Simulation summary

compound; space group; method; E_g^dir − E_g (DD-r2SCANH) [eV]
InSi2P; P2_1; DD-r2SCANH with spin-orbit coupling; 0.12
GeSi3; I-42d; DD-r2SCANH with spin-orbit coupling; 0.09
LiVO3; R-3; DD-r2SCANH; 0.02
spinel MgRh2O4; Fd-3m; DD-r2SCANH with spin-orbit coupling; 0.00
Zr(SeO3)2; P2_1/c; DD-r2SCANH with spin-orbit coupling; 0.00
Rb2NaSbSeS3; Cm; DD-r2SCANH with spin-orbit coupling; 0.00
cristobalite-type BAsO4; -; DD-r2SCANH with spin-orbit coupling; 0.41
BaLaMgTaN4; P2_1/c; DD-r2SCANH with spin-orbit coupling; 0.00
BiVTeO6; P-42_1m; DD-r2SCANH with spin-orbit coupling; 0.00
PtSe2; R-3m; DD-r2SCANH with spin-orbit coupling; 0.33
MgGe2F6; Pmn2_1; DD-r2SCANH with spin-orbit coupling; 0.02
Ag2CdSiTeS3; Cm; DD-r2SCANH with spin-orbit coupling; 0.20
LiMgAlF6; P321; DD-r2SCANH; 0.00
ZnGa2GeN4; Pc; DD-r2SCANH with spin-orbit coupling; 0.00
MgZn2O3; Immm; DD-r2SCANH with spin-orbit coupling; 0.76
AlAsO4; I-4; DD-r2SCANH with spin-orbit coupling; 0.00